{"compound": "β-Ga2O3 (C2/m) with V on 1.67% of the Ga sites (6.3×10²⁰ cm⁻³)", "system": "periodic array of neutral dopants, site beside 6 O, at the undoped r2SCAN lattice, no spin-orbit coupling", "method": "LAK on r²SCAN geometries", "remark": "not checked against measurements", "first moment of the lowest minority-spin V d conduction-band level above the VBM [eV]": 4.92, "minimum energy of the lowest spin-minority V d level in the CB, measured from the valence band maximum [eV]": 4.82, "top of the lowest minority-spin V d level in the conduction band above the valence band edge [eV]": 5.00, "occupation of the lowest V d level in the conduction band in the minority-spin channel [%]": 0.0, "fraction on V of the lowest V d level in the minority-spin conduction band [%]": 78}